With r2SCAN, we obtain for SrMg2PtGe in I4mm an electronic density of states near the Fermi level (within about 0.4 eV) of 0.410 states/eV per atom.
Calculations on the (100) K2NaSbO4 surface in I-4 (12.2 Å thick) with HISS+SOC (remark: doubtful: it includes the strain energy of another functional's geometry) yield a surface energy of 0.31 J/m^2.
Calculations on Fe4Pd5 in I4/mmm with r2SCAN (remark: without LO-TO splitting) yield a highest optical phonon frequency at Γ of 232 cm⁻¹.
Calculations on the (100) Zr3FeCu surface in C2/m (11.8 Å thick) with r2SCAN yield a mean distance to the closest neighbouring atom of 2.519 angstrom, a slab thickness d between the centres of the outermost atoms of 10.72 angstrom and a minimum nearest-neighbour distance of 2.290 angstrom.
With r2SCAN+D3(BJ)+SOC, we obtain for the (11-20) KBiSTe surface in R3m (6.4 Å thick) (remark: doubtful: it includes the strain energy of another functional's geometry) a surface energy of 0.51 J/m^2.
Calculations on the (010) BaPtBi3 surface in Pmn2_1 (19.6 Å thick) with PBEsol yield an electronic density of states near the Fermi level (within about 0.2 eV) of 0.427 states/eV per atom.
Calculations on a neutral Ag-on-Pd antisite (6-fold site) in PdAgO2 in C2/m (24-atom cell) with HSE06 yield a calculated highest occupied to lowest unoccupied eigenvalue gap of 0.000 eV.
Calculations on Sb substituting for Hf in CaLa2HfO6 in R3 (1 in 4) with WC (remark: doubtful: it includes the strain energy of another functional's geometry) yield a substitutional energy of 7.90 eV.
Calculations on a neutral phosphorus vacancy defect (VP) (site 1 of 3) in ordered InP0.75Sb0.25 in P1 (supercell size: 32 atoms) with mBEEF (remark: doubtful: the moment doesn't fit the electron count, so bands are partly filled on this k-mesh) yield a total magnetization of the cell of 0.667 Bohr magnetons and a max. atomic spin moment ms of 0.080 Bohr magnetons.
Calculations on a neutral copper vacancy defect (VCu) in pyrite CuS2 (24-atom supercell, S-rich conditions) with LDA (remark: doubtful: it includes the strain energy of another functional's geometry) yield a ΔEf of 0.27 eV.
Calculations on TaPO5 in P4/nmm with r2SCAN yield a G_VRH of 76.32 GPa, a polycrystalline Young's modulus (Hill) of 195.7 GPa, a C11 of 378.1 GPa, a C12 of 61.15 GPa, a C13 of 82.26 GPa and a C33 of 193.7 GPa.
Calculations on a 2D slab of Bi2S2Se in R-3m (1 monolayer) with LDA yield an ionization potential of 6.49 eV.
With HSE06, we obtain for the (100) Nb3Ge2 surface in P4/mbm (10.2 Å thick) a workfunction of 4.25 eV.
With SG4, we obtain for Pd5Ag in C2/m a calculated energy gap of 0.00 eV.
Calculations on the (010) TlF surface in Pmmn (17.8 Å thick) with SevenNet-0 (machine-learned potential) yield a surface energy of 0.16 J/m^2.
With HSE06, we obtain for a neutral aluminum vacancy defect (VAl) (site 4 of 4) in ordered In0.5Al0.5P0.875As0.125 in Pm (supercell size: 32 atoms) a calculated widest band gap in the vicinity of the Fermi level of 1.441 eV and a calculated highest occupied to lowest unoccupied eigenvalue gap of 0.000 eV.
Calculations on neutral antisite indium on the selenium sublattice (InSe) (site 1 of 4) in ordered In0.5Ga0.5Se in P-6m2 (48-atom supercell, elemental reference states) with LDA (remark: doubtful: it includes the strain energy of another functional's geometry) yield a ΔEf of 2.49 eV.
Calculations on a (110) slab of V2Mo (approx. thickness 11 Å, Ge instead of the outermost V) with HSE06 yield an electronic density of states near the Fermi level (within about 0.2 eV) of 0.431 states/eV per atom.
Calculations on a neutral Y-on-La antisite (site 3 of 3) in La7YCo3 in P3 (33-atom cell) with mBEEF yield an electronic density of states near the Fermi level (within about 0.4 eV) of 1.098 states/eV per atom.
With r2SCAN, we obtain for ordered In0.2Ga0.8P0.2Sb0.8 in R3m an electronic density of states near the Fermi level (within about 0.4 eV) of 0.050 states/eV per atom.
Calculations on Hf3Rh2PdAl3 in P-62m with PBEsol yield an incompressibility of 160 GPa.
With PBEsol, we obtain for ordered InGaS2.5Se0.5 in C2 a mean atomic volume of 20.5 Å³/atom.
Calculations on a 2D slab of HgGaTeI in P3m1 (number of layers: 3) with mBEEF yield an electron band mass of 0.14 m_e.
Calculations on the (100) surface of Rh2Pd in I4/mmm (6.7 Å film) with BLYP (remark: doubtful: it includes the strain energy of another functional's geometry) yield a surface energy of 1.41 J/m^2.